According to r²SCAN, BiCsSe2 in R-3m (with the lattice vectors of SmCsSe2) has a calculated band-gap energy of 1.22 eV. According to MEAM (force field), Mn3Fe2Co2 in R3m has a bulk modulus B of 168 GPa. According to LDA, LaCoIr in Imma has an atomic volume of 16.6 Å3/atom. According to OFR2, Sr2Pd4ZnPb3 in P-4m2 has a calculated band-gap energy of 0.00 eV.